Simulation summary

| crystal | symmetry | functional | mean Bader charge (Pd) [e] | mean Bader charge (Cu) [e] | mean Bader charge (Au) [e] |
|---|---|---|---|---|---|
| Au3Cu4Pd2 | #12 | r2SCAN | -0.16 | 0.33 | -0.33 |